{"formula": "Sc4InYN6", "sg": "Cm", "xc": "GGA-PBEsol", "average Y-site bond length (6 nearest neighbors) [Å]": 2.346}
{"formula": "Y3InN4", "sg": "C2/m", "xc": "GGA-PBE", "average Y-site bond length (6 nearest neighbors) [Å]": 2.424}
{"formula": "YInN2", "sg": "Pm", "xc": "GGA-PBEsol", "average Y-site bond length (6 nearest neighbors) [Å]": 2.385}
{"formula": "La2YAlO6", "sg": "C2/m", "xc": "r²SCAN", "average Y-site bond length (6 nearest neighbors) [Å]": 2.219}
{"formula": "YLuO3", "sg": "P21/m", "xc": "GGA-PBEsol", "average Y-site bond length (6 nearest neighbors) [Å]": 2.306}
{"formula": "Y4AlN5", "sg": "C2/m", "xc": "GGA-PBE", "average Y-site bond length (6 nearest neighbors) [Å]": 2.416}
{"formula": "beta-YDS", "xc": "GGA-PBE", "average Y-site bond length (6 nearest neighbors) [Å]": 2.284}
{"formula": "LuYTa2O8", "sg": "P2", "xc": "GGA-PBE", "average Y-site bond length (6 nearest neighbors) [Å]": 2.313}